Simulation summary

| formula | system | method | remark | result |
|---|---|---|---|---|
| perovskite SrTiO₃ supercell of 8 formula units with 2 Ti replaced by Nb and 1 Sr removed | lowest-energy configuration found, zero stress, space group P2, pseudocubic axes a ≤ b ≤ c, single-domain response at 0 K and constant strain | r2SCAN+rVV10 with PBEsol's Born charges and ε∞ | this method missed its lab check; a very soft mode makes the permittivity uncertain along one axis; the cell is polar, so this may be a frozen ferroelectric's response; omits the quantum motion that keeps real SrTiO3 non-polar | average static dielectric constant 262; static dielectric tensor component εaa 345; εb(0) 360; static permittivity εc 81.8 |
| gas-phase reaction Sn(tBu)(NMe2)3 + H2O → Sn(tBu)(NMe2)2(OH) + HNMe2 | - | PBE0-D3(BJ) | not checked against measurements | reaction enthalpy change, ΔH_rxn (298 K) -29.4 kJ/mol; ΔS(298 K, 1 bar) for the reaction 35 J/(mol K) |